DFT results

formula & space group & system & functional & remark & result \\
\hline
BaScAuTe$_{3}$ & Cmcm & - & GGA-PBEsol & - & minimum optical phonon frequency ω$_{min}$ at the Γ point (imaginary modes negative) -30.93 1/cm \\
ScGe2SbSe2S3 & Cm & - & HSE12+SOC & doubtful & directionally averaged hole effective mass (harmonic mean) 0.199 mₑ \\
Ta$_{2}$Cr$_{3}$Mn & R$\bar{3}$m & - & MACE-MPA-0 (machine-learned potential) & without LO-TO splitting & highest phonon wavenumber at q = 0 (without LO–TO splitting) 331 1/cm \\
ordered In$_{0.8}$Ga$_{0.2}$Sb & R3m & - & GGA-PBEsol & - & minimum optical phonon frequency ω$_{min}$ at the Γ point (imaginary modes negative) 25.18 1/cm \\
ordered In$_{0.2}$Ga$_{0.8}$P$_{0.4}$Sb$_{0.6}$ & I$\bar{4}$m2 & - & HSE06 hybrid DFT & - & calculated smallest direct gap 0.709 eV \\
Ba$_{2}$ZrSnO$_{6}$ & Fm$\bar{3}$m & - & PET-MAD-S 1.6+D3(BJ) (machine-learned potential) & - & Tr(κ$_{L}$)/3 at room temperature 10.08 W/(m·K); κ$_{l}$,avg (300 K, no isotope scattering) 10.23 W/(m·K) \\
B20 RhSi & - & - & r2SCAN meta-GGA & - & Voigt–Reuss–Hill shear modulus 95.12 GPa; Young's modulus (Voigt–Reuss–Hill average) 252.8 GPa; C11 359.6 GPa; C12 189.0 GPa; C44 102.3 GPa; isotropic Poisson ratio (VRH) 0.329 \\
MgZnGe & F$\bar{4}$3m & - & GAM & - & bulk modulus B 41 GPa \\
CrMoSi$_{4}$C$_{6}$ & P3m1 & - & r2SCAN meta-GGA & - & a 3.098 Å; c lattice constant 15.79 Å; mass per unit volume 4.204 g/cm³; ⟨d$_{NN}$⟩ 1.901 Å \\
Hf2Mo3VC6 & P3m1 & on the lattice of Hf2Ta3VC6 & r2SCAN meta-GGA & - & ⟨d$_{NN}$⟩ 2.212 Å; avg. NN distance at the Mo site (6 neighbors) 2.225 Å \\
In$_{2}$NP & P3m1 & biaxial ε$_{∥}$ = +1.5%, (0001) plane & SevenNet-0+D3(BJ) (machine-learned potential) & - & minimum optical phonon frequency ω$_{min}$ at the Γ point (imaginary modes negative) 26.85 1/cm \\
SnSeS$_{4}$ & P2/m & - & r2SCAN+rVV10+SOC & - & atomic volume 22.2 Å^3/atom \\
Li$_{4}$AgAu$_{3}$Se$_{4}$ & C2/m & - & r2SCAN meta-GGA & doubtful: it relaxed to a cell whose proportions differ from the given one's by over 8% & minimum optical phonon frequency ω$_{min}$ at the Γ point (imaginary modes negative) -25.71 1/cm; average ε$_{∞}$ 5.896; directionally averaged long-wavelength refractive index 2.428 \\
Cu$_{3}$ZnGa$_{2}$ & P4/mmm & - & DFT-LDA & doubtful: it includes the strain energy of another functional's geometry & ΔH$_{f}$ -0.05 eV/atom \\
BaPt$_{3}$P & P4mm & - & r2SCAN meta-GGA & - & ρ$_{0λ}$ along c 13.30 10⁻¹⁶ Ω m² \\
HfTiBS & P6$_{3}$mc & - & mBEEF & - & ΔH$_{f}$ -1.16 eV/atom \\
InAl2P3 & I-4m2 & -1% biaxial strain in the (001) plane & PET-OMat-S (machine-learned potential) & - & E$_{strain}$ 1.602 meV/atom; mean in-plane stress (negative in compression) -1.152 GPa \\
Na$_{2}$MgSnSe$_{4}$ & I$\bar{4}$ & external pressure of 2 GPa & MACE-MPA-0 (machine-learned potential) & - & atomic volume 27.3 Å^3/atom \\
Ti$_{2}$Sn & I4/mmm & - & rSCAN & - & density of states within about 0.2 eV of the Fermi energy 1.069 states/eV per atom; average electron speed at the Fermi level 1.876 10⁵ m/s \\
MgY3C & Pm-3m & +2% uniaxial strain along [110] & HSE06 hybrid DFT & without LO-TO splitting & highest phonon wavenumber at q = 0 (without LO–TO splitting) 302 1/cm \\
RbAg$_{2}$CuS$_{2}$ & I4/mmm & - & PBEsol+D3(BJ) & - & ΔH$_{f}$ -0.31 eV/atom \\
ordered Sr$_{1.5}$Ca$_{0.5}$AuSb & P$\bar{4}$m2 & - & HSE06 hybrid DFT & - & highest Γ-point phonon frequency of the simulation cell 175.9 1/cm; alloy formation enthalpy from the Fm$\bar{3}$m parent compounds Sr$_{2}$AuSb and Ca$_{2}$AuSb 8.036 meV/atom \\
TaMnIr$_{2}$ & I$\bar{4}$m2 & - & r2SCAN meta-GGA & not the ground state; without LO-TO splitting & highest phonon wavenumber at q = 0 (without LO–TO splitting) 239 1/cm \\
Ti$_{2}$V$_{2}$CN$_{3}$ & Cmmm & - & DFT-LDA & - & ΔH$_{f}$ -1.56 eV/atom \\